Computed values

formula	space group	method	result
Cu3Mg2SbO6	R-3c	DFT-r2SCAN	lattice contribution to the thermal conductivity along a at 300 K (Boltzmann transport, r2SCAN functional) 14.37 W/mK; κ_ph(300 K) parallel to b from the Peierls–Boltzmann equation at the r²SCAN level 14.37 W/mK; lattice thermal conductivity κ_L in the c direction at 300 K from the phonon BTE with the r2SCAN functional 17.67 W/mK; κ-weighted median phonon MFP (r2SCAN, BTE, 300 K) 75.7 nm; isotopically pure average lattice thermal conductivity at 300 K (r2SCAN, BTE) 15.79 W/mK; proportion of heat-carrying phonon scattering due to four-phonon interactions in an r2SCAN BTE calculation at 300 K 13.5 %
triclinic Ti₅V₂O₁₃	P-1	r2SCAN+U	shear modulus 95 GPa; Young's modulus E 248 GPa